rhombohedral SrMg₂CuAu₄ in R3̄m | r2SCAN (remark: metallic, and in good metals electrons carry most of the heat) | Pugh ratio (K/G) 3.53 | longitudinal wave speed c_L 3.05 km s⁻¹ | transverse sound velocity 1.38 km s⁻¹ | average sound velocity 1.56 km s⁻¹ | θ_Debye 170 K | minimum lattice contribution to the thermal conductivity 0.43 W m-1 K-1
monoclinic Sr₈IrIn₂ in C2/m | r2SCAN (remark: metallic, and in good metals electrons carry most of the heat) | Pugh ratio (K/G) 1.89 | longitudinal wave speed c_L 2.89 km s⁻¹ | transverse sound velocity 1.61 km s⁻¹ | average sound velocity 1.79 km s⁻¹ | θ_Debye 159 K | minimum lattice contribution to the thermal conductivity 0.30 W m-1 K-1